Computed values

Crystal & Space group & System & Method & Remark & Result \\
\hline
(0 0 1)-oriented anatase-type SnO2 surface & - & 15.6 Å thick layer & LAK & doubtful: it includes the strain energy of another functional's geometry & surface energy 1.74 J/m2 \\
Mn2Co & Fmmm & (001) surface, 6.0 Å film & MACE-MPA-0 (machine-learned potential) & - & surface energy 2.88 J/m2 \\
FeSe & P63mc & - & DFT-PBE & not the ground state & density of states within about 0.2 eV of the Fermi level 1.906 states/eV per atom; mean Fermi velocity 1.297 10⁵ m/s; spin polarisation near the Fermi level -71.44 %; largest spin moment on one atom 3.171 μB \\
Mo3ReS8 & Pmm2 & Cl substituting for S (site 1 of 4), 1 in 16 & DFT-PBE & - & density of states within about 0.4 eV of the Fermi level 0.161 states/eV per atom \\